According to r2SCAN, a Zn atom (with a share of the trapped electrons; neighbours O at 1.91 and 1.93 Å; nearest metal In at 2.61 Å; 1.48 Å from the defect) at an O vacancy holding one H (charge -1; as H on metal; the missing O was bonded to 2 In and 1 Ga; nearest metals Zn at 1.5 Å, In at 1.9 Å, Zn at 2.1 Å, Zn at 2.6 Å and Ga at 3.0 Å) in amorphous InGaZnO₄ quenched at 270 K/ps (remark: such values missed their lab check; a learned potential made the glass; metals trap two of the electrons, and in HSE06 such forms are almost never as stable as charge +1; includes a lasting rearrangement of the glass) has a ⁶⁷Zn NQCC (C_Q) of 43.3 MHz and an electric field gradient asymmetry parameter of 0.25.